amorphous InGaZnO4, Ga atom (neighbours O at 1.86, 1.86, 1.89 and 2.19 Å; H at 1.74 Å; nearest metal Zn at 3.03 Å; 1.74 Å from the defect) at an O vacancy holding one H (charge 0; as H on metal; the missing O was bonded to 2 In and 1 Zn; nearest metals In at 2.0 Å, In at 2.0 Å, Zn at 2.2 Å, Ga at 2.9 Å and Ga at 3.0 Å); DFT-r2SCAN (remark: a learned potential made the glass; it may ionize in a larger cell; this form is never the stable one in HSE06); s-channel spin population in the atom's projector augmented-wave sphere 0.004 electrons; p-electron spin moment of the atom within its PAW sphere 0.010 electrons; d-projected spin population within the atomic PAW sphere 0.004 electrons